DFT results

Within PBEsol ΔSCF on HSE06 geometries, an O atom (bonded to 3 Si at 1.78 to 1.82 Å; 4.5 Å from the defect's centre; 5.6 Å into the amorphous SiO2 from the interface) at an O vacancy (charge +2; 4.3 Å into the amorphous SiO2 from the interface) in a stack of SiO₂ on (11̄00)-oriented GaN (remark: atoms' shifts narrowly missed their lab check; one small model of the interface) is found to have a final-state contribution to the O 1s core-level shift relative to the same atom without the defect of -0.40 eV.

Within r2SCAN ΔSCF on r2SCAN+rVV10 geometries, a surface O atom (bonded to H and 2 Zn; accepting an H bond from O; 0.3 Å above the adsorbate-free surface's top heavy atom) beside intact adsorbed SiH2Cl2 on hydroxylated (0001) slab of wurtzite ZnO (bridging OH: 5.6 nm⁻²) (coverage 0.92 × 10¹⁴ cm⁻²) (remark: its lab check passed, but had no case like this; the slab has an unscreened polarization field; at best metastable, as a reacted form is lower; a bond of the surface opens) is found to have a screening component of the substrate-referenced oxygen 1s binding-energy shift of 1.10 eV.

Within PBEsol ΔSCF on HSE06 geometries, an O atom (bonded to 3 Al at 1.74 to 1.92 Å; 2.2 Å from the defect's centre; 5.0 Å into the amorphous Al2O3 from the interface at the Si face (0001) of 4H-SiC) at an O vacancy (charge +2; 5.3 Å into the amorphous Al2O3 from the interface at the C face (000-1) of 4H-SiC) in a stack of Al₂O₃ on (0001)-oriented SiC (4H polytype) (remark: atoms' shifts narrowly missed their lab check; one small model of the interface; includes a wider rearrangement of the stack) is found to have a final-state contribution to the O 1s core-level shift relative to the same atom without the defect of -0.05 eV.